First-principles data

| compound | space group | method | formation energy [eV per atom] |
|---|---|---|---|
| CdBaAsI | P3̄m1, no. 164 | r²SCAN+rVV10 | -1.22 |
| DyBi2O4Br | P4/mmm | r²SCAN | -2.18 |